Calculated properties

Q: What does r2SCAN give for Si substituting for Al at the Σ9 (221)[1-10] symmetric tilt grain boundary in CsCl-type RuAl (substituting for Al 2.6 Å from the boundary plane, one solute atom per 0.80 nm²) (remark: not checked against measurements)?
A: The segregation energy from a substitutional site in bulk RuAl (negative if bound) is -0.15 eV.

Task: estimate the LDA result for wz-Al0.75Sc0.25N with Ge and compensating vacancies on 18.8% and 6.25% of the cation lattice sites, respectively (zero pressure, single Al24Sc12Ge9N48 SQS realization, lowest switching path found with all atoms free to move independently, 48 f.u.) (remark: not checked against measurements).
Answer: switching barrier 51.7 meV per formula unit

Task: estimate the rev-vdW-DF2 on r2SCAN+rVV10 geometries result for one Ir atom on free-standing pristine monolayer 1T-TiS2 (remark: the same calculation in r2SCAN+rVV10 missed its lab check).
Answer: binding energy (at its deepest site, against the free atom, positive if bound) 5.87 eV and energy relative to the free atom (at the transition state for passing through) -4.50 eV

Task: estimate the LAK on r2SCAN geometries result for a Zn atom (bonded to 4 O; 3.56 Å from the defect) at interstitial H (charge -1; as H on metal; nearest metals Zn at 1.6 Å, In at 2.2 Å, Ga at 2.2 Å, Ga at 3.3 Å and Zn at 3.6 Å) in amorphous In-Ga-Zn oxide (In:Ga:Zn = 1:2:1) (remark: such values missed their lab check; a learned potential made the glass; usually not the lowest form at this charge; includes a lasting rearrangement of the glass).
Answer: quadrupole coupling C_Q of ⁶⁷Zn -10.5 MHz